First-principles data

When 10H-ZnS is calculated with DFT (r2SCAN), the largest Pockels coefficient is 2.08 pm/V, the largest n3r is 26.3 pm/V and the largest n3r over the permittivity along the field is 3.07 pm/V.